{"compound": "TaI₄/Al₃Ta(110) (Al-terminated)", "method": "r²SCAN+rVV10//rev-vdW-DF2", "remark": "the same calculation in rev-vdW-DF2 missed its lab check", "ΔE_ads (negative for stable adsorption) [eV]": -3.49, "E_form (ref. Ta(s), HI(g), H₂(g)) [eV]": -5.85}
{"compound": "clean (0001) facet of Ru", "system": "reaction Ru(EtCp)2 → C14H17Ru* + H* (by C-H scission; Ru(EtCp)2 = bis(ethylcyclopentadienyl)ruthenium) at a full inhibitor layer of bis(dimethylamino)dimethylsilane (bound by SiMe2(NMe2)2 → SiC6H17N2* + ½ H2; 1.9 per nm²), at a gas pressure of 10 Pa, in a 1.57 nm² simulation cell", "method": "transition-state theory on r²SCAN+rVV10", "remark": "not checked against measurements; an unconfirmed saddle; assumes that the H is carried off; the inhibitors move aside, over an unknown barrier; with estimated vibrations", "log10 of the net rate per site in s⁻¹ at 150 °C, for this reaction in the absence of competing ones": -0.6, "log10 of the net rate per site in s⁻¹ at 250 °C, for this reaction in the absence of competing ones": -0.8, "log10 of the net rate per site in s⁻¹ at 350 °C, for this reaction in the absence of competing ones": -0.9}
{"compound": "vacancy on the W sublattice paired with a neighbouring H adatom in free-standing monolayer 2H-WS₂", "method": "dielectric-dependent range-separated hybrid r²SCAN", "remark": "such values missed their lab check", "transition level ε(0/+) measured from the VBM [eV]": 0.61, "donor ionization energy (0/+) [eV]": 2.32, "(+1/0) transition level referenced to vacuum [eV]": -5.82, "acceptor ionization energy (-/0) [eV]": 1.62, "transition level ε(-/0) measured down from the CBM [eV]": 1.31, "(0/-1) transition level referenced to vacuum [eV]": -4.81}
{"compound": "ZnInGaO4", "space_group": "R3m", "system": "Sn on Zn's site, ordered model, charge +2, no free-carrier scattering, 1e20 defects/cm³", "method": "HSE06 (partly with r²SCAN force constants) + T-matrix and Boltzmann transport", "remark": "the same calculation in r2SCAN missed its lab check on dopants that give free carriers; the defect's scattering is probably a little low; the real, disordered material conducts heat much less well", "mean defect-induced phonon scattering rate at 0.5 THz [ns⁻¹]": 0.016, "mean defect-induced phonon scattering rate at 1 THz [ns⁻¹]": 0.25, "mean defect-induced phonon scattering rate at 1.5 THz [ns⁻¹]": 1.5, "mean defect-induced phonon scattering rate at 2 THz [ns⁻¹]": 8.4, "mean defect-induced phonon scattering rate at 3 THz [ns⁻¹]": 49, "mean defect-induced phonon scattering rate at 4 THz [ns⁻¹]": 38}
{"compound": "monoclinic HfO2", "space_group": "P21/c", "system": "N on O's site next to Si on Hf's site, in its lowest form at each charge", "method": "DD-r²SCAN", "remark": "not checked against measurements", "defect relaxation volume in charge state +3 at E_F = E_VBM [Å^3]": -3.8, "ΔV_rel (q = +3, E_F = E_C) [Å^3]": -0.1, "rate of change of the formation energy with equibiaxial tensile strain in (001), charge +3, Fermi level at the top of the valence band [meV/%]": -36, "strain derivative of the defect formation energy under uniaxial tension along [100], charge state +3, Fermi level at the VBM [meV/%]": 16}
{"compound": "non-crystalline In-Zn oxide of metal composition In:Zn = 2:1", "system": "O atom (neighbours In at 2.08 Å (which has 6 O), In at 2.10 Å (5 O), In at 2.23 Å (3 O); 2.43 Å from the defect) at an O vacancy holding one H (charge -1; as H on metal; the missing O was bonded to 3 In; nearest metals In at 1.5 Å, In at 2.1 Å, In at 2.4 Å, Zn at 2.4 Å and In at 3.6 Å)", "method": "r2SCAN", "remark": "not checked against measurements; a learned potential made the glass; it may ionize in a larger cell; metals trap two of the electrons, and in HSE06 such forms are almost never as stable as charge +1; includes a lasting rearrangement of the glass; without the cell's charged background, about 0.2 eV higher per unit of positive charge; with the core hole its sign may differ", "initial-state O 1s core-level binding energy shift relative to the O average in the defect-free film [eV]": -0.43, "initial-state oxygen 1s core-electron binding energy minus that of the same atom without the defect [eV]": -0.54}
{"compound": "carbon", "space_group": "Fd3̄m, no. 227", "system": "pair made of N on a lattice site and O on a lattice site (NC–OC), C3v-symmetric defect, net charge +1", "method": "PBEsol at r²SCAN's lattice", "mean N–C distance (defect N to 3 C neighbours) [Å]": 1.455, "mean O–C distance (defect O to 3 C neighbours) [Å]": 1.512}
{"compound": "pair of neutral Al and Cr atoms in vacuum", "system": "most stable electronic state found, E = 0 for the dissociated atoms", "method": "scalar-relativistic CCSD(T)", "remark": "not checked against measurements", "interaction energy at a separation of 0.15 Å [eV]": 10732.9, "interaction energy at a separation of 0.2 Å [eV]": 6127.0, "interaction energy at a separation of 0.25 Å [eV]": 3878.5, "interaction energy at a separation of 0.3 Å [eV]": 2642.1, "interaction energy at a separation of 0.35 Å [eV]": 1793.4, "interaction energy at a separation of 0.4 Å [eV]": 1246.4}